Relaxed structures from a DFT study of the As vacancy at the As core of the Frank partial of vacancy type in GaAs (F-43m)

They can include metastable forms and reference structures, such as a clean host or a free molecule. Learned potentials proposed many of the starting structures, and made any amorphous part.

The defect in the dipole's cell (As307Ga308, charge -3), relaxed in r2SCAN:
615
Lattice="21.3215 -21.2769 -1.8854 20.0624 21.2769 1.9412 0 0 16.0337" pbc="T T T"
As 23.973 -11.879 0.048
Ga 26.293 -11.045 0.029
As 26.297 -8.585 0.03
Ga 21.704 -7.753 0.047
Ga 28.544 -7.617 0.007
As 33.075 -7.47 0.031
Ga 7.929 -6.527 0.044
As 21.714 -5.309 0.044
As 28.519 -5.206 0.019
As 14.846 -4.928 0.041
Ga 24.012 -4.543 0.035
As 8.042 -4.05 0.041
Ga 30.563 -3.88 0.032
As 35.284 -3.744 0.048
Ga 3.376 -2.954 0.024
As 24.11 -2.109 0.032
Ga 29.546 -1.698 0.034
Ga 19.544 -1.181 0.044
Ga 26.368 -1.22 0.019
As 3.511 -0.471 0.03
As 37.708 -0.36 0.046
As 19.103 -18.346 0.089
Ga 21.495 -17.587 0.092
As 21.584 -15.122 0.071
Ga 23.946 -14.346 0.06
Ga 16.945 -14.094 0.074
As 17.001 -11.63 0.066
Ga 19.349 -10.945 0.061
Ga 12.432 -10.365 0.07
As 19.383 -8.497 0.056
As 12.45 -7.916 0.081
Ga 14.816 -7.352 0.053
Ga 35.278 -6.276 0.05
Ga 17.188 -4.307 0.052
Ga 10.415 -3.282 0.094
Ga 37.643 -2.859 0.053
As 17.236 -1.896 0.057
Ga 12.961 -0.267 0.123
As 10.621 -0.908 0.802
Ga 9.461 7.556 1.795
As 7.35 6.18 1.948
As 14.088 7.582 1.919
As 9.533 10.02 1.877
As 16.304 10.991 1.947
Ga 11.689 11.312 1.913
Ga 27.462 -14.294 2.043
As 27.475 -11.789 2.043
Ga 29.693 -10.633 2.021
As 22.847 -8.589 2.048
As 29.766 -8.166 2.031
Ga 25.156 -7.768 2.036
Ga 31.899 -6.797 2.039
As 25.159 -5.316 2.035
Ga 27.416 -4.387 2.023
As 31.895 -4.283 2.037
As 4.521 -3.826 2.031
Ga 6.913 -3.118 2.019
Ga 34.058 -2.943 2.044
As 20.689 -2.016 2.046
As 27.738 -1.954 2.026
Ga 22.991 -1.249 2.037
As 7.107 -0.616 2.006
As 34.062 -0.308 2.037
Ga 4.792 0.305 2.035
Ga 38.956 0.448 2.046
Ga 31.873 0.998 2.027
As 22.984 1.179 2.038
As 16.159 1.307 2.033
Ga 25.287 1.958 2.028
Ga 18.428 2.059 2.035
As 4.961 2.813 2.017
As 32.152 3.484 2.019
Ga 7.384 3.593 2.03
Ga 34.537 4.039 2.022
As 25.295 4.366 2.02
As 18.512 4.492 2.047
Ga 27.638 4.942 2.018
Ga 20.794 5.293 2.019
As 34.648 6.526 2.01
As 27.722 7.375 2.003
As 20.837 7.735 1.992
Ga 30.1 7.89 2.006
Ga 16.319 8.538 1.958
Ga 23.151 8.493 1.994
As 30.127 10.345 1.998
As 23.202 10.94 1.981
Ga 25.546 11.652 1.988
Ga 18.606 11.846 1.962
As 25.614 14.105 1.98
As 18.641 14.307 1.953
Ga 20.983 15.1 1.963
As 21.057 17.56 1.955
As 22.673 -18.412 2.104
Ga 17.935 -17.491 2.092
As 25.116 -15.152 2.072
As 18.061 -15.012 2.077
Ga 20.425 -14.28 2.075
As 20.482 -11.817 2.063
As 13.547 -11.32 2.065
Ga 22.819 -11.048 2.054
Ga 15.9 -10.7 2.069
As 15.926 -8.253 2.065
Ga 18.272 -7.613 2.06
As 8.986 -7.532 2.051
Ga 11.348 -6.943 2.079
As 18.299 -5.18 2.057
As 11.376 -4.495 2.08
Ga 20.609 -4.451 2.051
Ga 13.759 -4.037 2.055
As 13.816 -1.645 2.075
Ga 16.163 -1.082 2.121
Ga 13.946 5.173 2.13
As 11.531 4.713 2.599
As 12.646 1.563 3.149
As 10.838 6.881 3.67
Ga 12.903 8.243 3.9
As 12.898 10.684 3.92
Ga 15.132 11.749 3.949
As 15.153 14.233 3.941
As 17.507 17.591 3.945
As 19.972 20.873 3.941
Ga 26.279 -11.041 4.047
As 26.288 -8.58 4.044
Ga 28.521 -7.584 4.027
As 33.081 -7.485 4.04
As 28.507 -5.184 4.035
Ga 24.019 -4.545 4.042
As 7.925 -4.137 4.046
Ga 30.563 -3.879 4.039
As 35.283 -3.746 4.046
Ga 3.362 -2.958 4.024
As 24.114 -2.111 4.042
Ga 29.547 -1.697 4.019
Ga 26.373 -1.225 4.038
As 3.474 -0.475 4.011
As 37.704 -0.358 4.048
Ga 1.15 0.389 4.002
As 30.533 0.504 4.036
Ga 35.357 0.513 4.032
As 26.4 1.156 4.039
Ga 21.827 2.015 4.034
Ga 14.889 2.065 3.976
As 35.612 3.048 4.03
Ga 3.751 3.643 3.998
As 28.732 4.129 4.04
As 21.899 4.451 4.031
Ga 31.119 4.494 4.035
Ga 24.204 5.198 4.038
Ga 17.397 5.312 4.047
As 31.208 6.952 4.015
Ga 33.573 7.499 4.016
As 24.266 7.629 3.998
As 17.427 7.754 3.987
Ga 26.605 8.295 3.985
Ga 19.719 8.572 3.997
As 26.647 10.729 3.985
As 19.748 11.024 3.974
Ga 29.02 11.289 3.996
Ga 22.074 11.799 3.981
As 22.129 14.254 3.971
Ga 24.486 14.986 3.98
Ga 17.47 15.119 3.953
Ga 19.88 18.394 3.953
As 19.099 -18.347 4.101
Ga 21.491 -17.588 4.107
As 21.579 -15.123 4.084
Ga 23.938 -14.347 4.077
Ga 16.944 -14.102 4.08
As 23.964 -11.88 4.062
As 17.003 -11.638 4.069
Ga 19.35 -10.95 4.068
Ga 12.445 -10.38 4.065
As 19.387 -8.502 4.06
As 12.467 -7.938 4.057
Ga 21.709 -7.757 4.054
Ga 14.824 -7.343 4.079
Ga 7.876 -6.602 4.051
Ga 35.279 -6.279 4.055
As 21.721 -5.313 4.05
As 14.856 -4.911 4.077
Ga 17.205 -4.328 4.077
Ga 10.309 -3.614 4.141
Ga 37.64 -2.858 4.059
As 17.298 -1.918 4.097
Ga 19.587 -1.172 4.064
Ga 12.708 -0.65 4.059
Ga 8.235 0.084 4.102
As 19.531 1.257 4.062
As 8.546 2.596 4.057
As 15.145 4.463 4.095
Ga 11.039 2.994 4.295
As 10.366 -1.197 4.758
Ga 28.612 1.837 4.794
Ga 9.565 7.301 5.799
As 9.601 9.862 5.839
As 7.347 6.133 5.906
As 13.99 7.506 5.945
Ga 11.691 11.287 5.923
Ga 27.499 -14.32 6.049
As 27.491 -11.808 6.036
Ga 29.722 -10.675 5.96
As 29.778 -8.193 6.005
Ga 25.154 -7.762 6.049
Ga 31.9 -6.798 6.038
As 25.159 -5.311 6.048
Ga 27.416 -4.378 6.042
As 31.896 -4.28 6.044
As 4.479 -3.846 6.038
As 27.755 -1.948 6.04
As 34.125 -0.338 6.048
Ga 4.666 0.324 6.03
Ga 31.934 0.878 6.037
As 22.936 1.169 6.033
Ga 25.213 1.919 6.029
As 4.944 2.812 6.006
As 32.148 3.42 6.028
Ga 7.38 3.574 6.021
Ga 34.523 4.028 6.032
As 25.334 4.349 6.024
Ga 27.662 5.073 6.021
Ga 20.79 5.284 6.04
As 34.646 6.515 6.023
As 27.706 7.47 6.009
As 20.851 7.729 5.998
Ga 30.102 7.904 6.012
Ga 16.242 8.496 5.981
Ga 23.16 8.485 6.002
As 30.135 10.355 6.003
As 23.191 10.927 5.989
As 16.284 10.965 5.963
Ga 25.535 11.603 5.995
Ga 18.59 11.834 5.974
As 25.576 14.053 5.988
As 18.631 14.299 5.962
Ga 20.975 15.094 5.97
As 21.046 17.556 5.961
As 22.685 -18.412 6.115
Ga 17.932 -17.491 6.103
As 25.136 -15.154 6.076
As 18.057 -15.01 6.089
Ga 20.42 -14.28 6.086
As 20.479 -11.817 6.074
As 13.542 -11.316 6.079
Ga 22.815 -11.046 6.066
Ga 15.901 -10.721 6.074
As 22.846 -8.588 6.06
As 15.935 -8.281 6.067
As 8.981 -7.557 6.056
Ga 18.279 -7.633 6.071
Ga 11.37 -7.067 6.077
As 18.312 -5.204 6.071
As 11.417 -4.646 6.071
Ga 20.617 -4.464 6.059
Ga 13.749 -3.974 6.074
Ga 6.857 -3.161 6.053
Ga 34.075 -2.96 6.053
As 20.696 -2.032 6.066
As 13.829 -1.529 6.086
Ga 22.993 -1.258 6.051
Ga 16.185 -1.028 6.078
As 6.924 -0.639 6.063
Ga 38.948 0.447 6.059
As 16.018 1.374 6.085
Ga 18.352 2.092 6.056
As 18.494 4.522 6.07
Ga 13.885 5.051 6.079
As 12.087 3.435 6.422
As 10.386 -1.183 7.316
Ga 28.611 1.839 7.267
As 10.708 6.847 7.863
Ga 12.826 8.182 7.943
As 12.878 10.649 7.939
Ga 26.293 -11.044 8.045
As 26.297 -8.584 8.047
Ga 28.545 -7.617 8.024
As 28.519 -5.206 8.037
As 7.928 -4.16 8.044
Ga 30.564 -3.882 8.048
Ga 10.3 -3.603 7.981
Ga 3.357 -2.959 8.043
Ga 29.55 -1.699 8.049
Ga 26.377 -1.219 8.037
As 3.47 -0.475 8.05
Ga 8.326 0.173 7.954
Ga 1.149 0.39 8.029
As 30.529 0.506 8.035
As 26.398 1.162 8.024
As 19.562 1.254 8.028
Ga 21.854 2.012 8.041
As 35.611 3.047 8.04
Ga 3.771 3.642 8.011
As 28.728 4.133 8.01
As 21.913 4.448 8.038
Ga 31.117 4.493 8.017
Ga 24.214 5.194 8.013
As 31.206 6.95 8.016
Ga 33.57 7.501 8.024
As 24.265 7.625 8.012
As 17.441 7.766 7.984
Ga 26.603 8.286 8.032
Ga 19.731 8.575 7.993
As 26.64 10.717 8.011
As 19.748 11.025 7.981
Ga 29.014 11.269 8.007
Ga 15.111 11.741 7.959
Ga 22.072 11.793 7.99
As 15.145 14.231 7.952
As 22.116 14.247 7.979
Ga 24.468 14.966 7.985
Ga 17.465 15.118 7.963
As 17.503 17.592 7.954
Ga 19.877 18.396 7.962
As 19.971 20.875 7.956
As 19.103 -18.346 8.109
Ga 21.495 -17.588 8.114
As 21.584 -15.123 8.09
Ga 23.946 -14.347 8.079
Ga 16.944 -14.097 8.093
As 23.973 -11.88 8.066
As 17.002 -11.634 8.085
Ga 19.35 -10.953 8.08
Ga 12.433 -10.39 8.092
As 19.389 -8.507 8.076
As 12.455 -7.946 8.102
Ga 21.708 -7.758 8.066
As 33.076 -7.47 8.053
Ga 14.821 -7.374 8.061
Ga 7.877 -6.622 8.059
Ga 35.279 -6.277 8.071
As 21.723 -5.314 8.064
As 14.854 -4.948 8.05
Ga 24.019 -4.545 8.053
Ga 17.198 -4.33 8.066
As 35.284 -3.745 8.068
Ga 37.643 -2.859 8.074
As 24.122 -2.11 8.053
As 17.261 -1.915 8.078
Ga 19.566 -1.177 8.067
Ga 12.71 -0.596 8.088
As 37.707 -0.359 8.071
Ga 35.359 0.512 8.063
As 8.582 2.803 8.053
As 15.1 4.506 8.126
Ga 17.372 5.331 8.083
Ga 14.949 2.095 8.205
Ga 10.736 4.328 8.215
As 12.603 1.736 8.891
Ga 9.47 7.56 9.81
As 14.086 7.633 9.95
As 9.534 10.022 9.9
Ga 11.692 11.312 9.937
Ga 29.691 -10.631 10.039
As 29.765 -8.164 10.05
Ga 27.418 -4.385 10.041
As 4.506 -3.835 10.045
Ga 6.898 -3.156 10.046
As 27.741 -1.952 10.045
As 13.739 -1.713 10.045
As 7.112 -0.647 9.998
Ga 4.795 0.306 10.02
Ga 31.871 0.999 10.045
As 22.993 1.178 10.046
Ga 25.294 1.957 10.041
As 4.968 2.812 10.029
As 32.15 3.484 10.037
Ga 7.393 3.588 10.049
Ga 34.536 4.039 10.042
As 25.291 4.365 10.04
Ga 27.636 4.938 10.036
Ga 20.809 5.295 10.044
As 7.358 6.177 9.956
As 34.647 6.526 10.034
As 27.719 7.37 10.021
As 20.838 7.736 10.011
Ga 30.098 7.881 10.023
Ga 23.15 8.482 10.014
Ga 16.328 8.562 9.985
As 30.124 10.335 10.015
As 23.187 10.925 9.999
As 16.306 11.009 9.969
Ga 25.527 11.616 10.005
Ga 18.609 11.855 9.982
As 25.57 14.06 9.994
As 18.638 14.313 9.972
Ga 20.979 15.1 9.982
As 21.044 17.559 9.972
As 22.685 -18.414 10.122
Ga 17.936 -17.491 10.111
As 25.122 -15.157 10.087
As 18.061 -15.011 10.097
Ga 20.426 -14.282 10.095
Ga 27.466 -14.297 10.055
As 20.483 -11.819 10.084
As 27.476 -11.791 10.057
As 13.541 -11.313 10.099
Ga 22.82 -11.049 10.072
Ga 15.898 -10.703 10.086
As 22.849 -8.591 10.067
As 15.923 -8.258 10.083
Ga 25.157 -7.769 10.054
As 8.968 -7.552 10.072
Ga 18.272 -7.624 10.076
Ga 11.325 -6.946 10.075
Ga 31.899 -6.795 10.059
As 25.161 -5.316 10.055
As 18.303 -5.193 10.072
As 11.334 -4.49 10.071
Ga 20.612 -4.458 10.066
As 31.894 -4.281 10.056
Ga 13.736 -4.103 10.057
Ga 34.058 -2.942 10.064
As 20.698 -2.023 10.064
Ga 22.999 -1.25 10.055
Ga 16.101 -1.094 10.072
As 34.061 -0.307 10.057
Ga 38.96 0.448 10.073
As 16.261 1.3 10.072
Ga 18.518 2.078 10.06
As 18.526 4.512 10.065
Ga 13.981 5.234 10.16
As 11.56 4.726 10.608
As 12.758 1.479 11.402
As 10.841 6.878 11.693
Ga 12.9 8.245 11.943
Ga 28.519 -7.582 12.045
Ga 29.546 -1.695 12.035
As 3.539 -0.474 12.043
Ga 8.378 0.047 12.028
Ga 1.195 0.385 12.026
Ga 15.055 2.068 12.02
As 35.613 3.049 12.049
Ga 3.764 3.635 12.021
As 31.206 6.952 12.035
Ga 33.57 7.504 12.041
As 24.263 7.625 12.02
As 17.428 7.756 12.009
Ga 26.602 8.288 12.005
Ga 19.719 8.571 12.017
As 12.897 10.685 11.95
As 26.64 10.719 12.005
As 19.745 11.023 11.994
Ga 29.015 11.274 12.017
Ga 15.133 11.748 11.977
Ga 22.07 11.794 12.001
As 15.154 14.233 11.964
As 22.122 14.25 11.99
Ga 24.478 14.974 12.001
Ga 17.471 15.118 11.977
As 17.509 17.591 11.967
Ga 19.884 18.394 11.979
As 19.978 20.872 11.976
As 19.106 -18.346 12.118
Ga 21.499 -17.591 12.125
As 21.582 -15.125 12.101
Ga 23.943 -14.349 12.092
Ga 16.943 -14.099 12.098
As 23.965 -11.882 12.079
As 17.001 -11.635 12.089
Ga 26.28 -11.044 12.062
Ga 19.349 -10.948 12.086
Ga 12.431 -10.339 12.09
As 26.288 -8.582 12.062
As 19.385 -8.501 12.081
As 12.438 -7.884 12.091
Ga 21.707 -7.757 12.071
As 33.08 -7.482 12.061
Ga 14.811 -7.346 12.092
Ga 7.871 -6.596 12.074
Ga 35.279 -6.277 12.076
As 21.719 -5.313 12.069
As 28.506 -5.182 12.053
As 14.835 -4.921 12.096
Ga 24.017 -4.546 12.06
Ga 17.186 -4.333 12.074
As 7.923 -4.139 12.067
Ga 30.562 -3.877 12.058
As 35.284 -3.745 12.066
Ga 10.28 -3.503 12.125
Ga 3.384 -2.956 12.056
Ga 37.642 -2.858 12.08
As 24.113 -2.111 12.062
As 17.257 -1.925 12.062
Ga 19.559 -1.181 12.059
Ga 26.373 -1.225 12.058
Ga 12.605 -0.837 12.053
As 37.706 -0.358 12.07
As 30.53 0.506 12.054
Ga 35.358 0.515 12.052
As 19.575 1.249 12.082
As 26.397 1.157 12.059
Ga 21.861 2.011 12.052
As 8.556 2.591 12.056
As 28.73 4.129 12.059
As 21.898 4.447 12.06
As 15.15 4.469 12.12
Ga 31.118 4.494 12.054
Ga 24.202 5.194 12.062
Ga 17.404 5.316 12.073
Ga 11.031 3.043 12.325
As 10.341 -1.195 12.782
Ga 28.609 1.838 12.815
Ga 9.555 7.306 13.814
As 7.346 6.136 13.918
As 9.6 9.865 13.858
Ga 11.688 11.291 13.948
Ga 29.718 -10.672 13.977
As 29.777 -8.191 14.021
Ga 16.136 -1.065 14.048
As 4.969 2.808 14.024
As 32.148 3.421 14.046
Ga 7.398 3.574 14.035
As 25.336 4.348 14.045
Ga 27.663 5.076 14.042
As 34.646 6.518 14.043
As 13.986 7.456 13.973
As 27.707 7.473 14.03
As 20.843 7.721 14.018
Ga 30.103 7.909 14.033
Ga 16.232 8.468 14.011
Ga 23.153 8.481 14.023
As 30.131 10.361 14.028
As 16.281 10.944 13.985
As 23.186 10.922 14.008
Ga 25.531 11.603 14.015
Ga 18.585 11.824 13.997
As 25.572 14.051 14.008
As 18.633 14.292 13.984
Ga 20.978 15.093 13.994
As 21.06 17.556 13.983
As 22.695 -18.412 14.131
Ga 17.934 -17.49 14.117
As 25.138 -15.156 14.092
As 18.058 -15.009 14.105
Ga 20.422 -14.279 14.102
Ga 27.499 -14.322 14.066
As 20.479 -11.815 14.091
As 27.49 -11.809 14.053
As 13.536 -11.299 14.093
Ga 22.815 -11.045 14.082
Ga 15.898 -10.71 14.093
As 22.845 -8.586 14.077
As 15.924 -8.27 14.087
Ga 25.153 -7.763 14.066
Ga 18.268 -7.62 14.085
As 8.99 -7.525 14.081
Ga 11.357 -6.939 14.123
Ga 31.897 -6.793 14.056
As 25.157 -5.311 14.066
As 18.294 -5.19 14.083
As 11.367 -4.5 14.131
Ga 20.604 -4.461 14.072
Ga 27.414 -4.378 14.061
As 31.895 -4.276 14.062
Ga 13.725 -3.964 14.097
As 4.524 -3.828 14.063
Ga 6.918 -3.105 14.086
Ga 34.074 -2.958 14.07
As 20.673 -2.029 14.071
As 27.753 -1.948 14.06
As 13.779 -1.547 14.108
Ga 22.976 -1.259 14.063
As 7.093 -0.601 14.088
As 34.123 -0.337 14.064
Ga 4.792 0.305 14.069
Ga 38.963 0.448 14.074
Ga 31.932 0.879 14.055
As 22.94 1.169 14.063
As 16.087 1.336 14.099
Ga 25.215 1.917 14.054
Ga 18.39 2.075 14.068
Ga 34.522 4.03 14.051
As 18.474 4.504 14.101
Ga 13.866 4.987 14.129
Ga 20.771 5.278 14.068
As 12.105 3.334 14.48
Ga 28.61 1.839 15.288
As 10.695 6.836 15.875
Ga 1.179 0.388 16.04
As 26.398 1.16 16.048
Ga 3.782 3.639 16.024
As 28.73 4.134 16.028
Ga 31.119 4.495 16.034
Ga 24.212 5.197 16.031
As 31.207 6.954 16.035
Ga 33.568 7.514 16.039
As 24.267 7.629 16.03
As 17.398 7.665 16.005
Ga 12.828 8.161 15.962
Ga 19.69 8.526 16.011
As 12.876 10.633 15.955
As 26.647 10.731 16.03
As 19.734 10.991 15.999
Ga 29.019 11.297 16.03
Ga 15.109 11.732 15.976
Ga 22.062 11.783 16.009
As 15.145 14.225 15.969
As 22.124 14.243 15.999
Ga 24.482 14.983 16.009
Ga 17.466 15.115 15.981
As 17.509 17.59 15.971
Ga 19.887 18.395 15.981
As 19.993 20.874 15.971
Ga 8.549 0.166 16.053
As 30.529 0.506 16.052
Ga 35.36 0.513 16.076
As 19.554 1.249 16.063
Ga 14.624 1.701 16.115
Ga 21.843 2.009 16.07
As 8.593 2.836 16.079
As 35.613 3.047 16.054
As 21.911 4.446 16.057
Ga 17.25 5.19 16.118
Ga 26.606 8.297 16.051
As 14.972 4.229 16.169
Ga 10.713 4.337 16.213
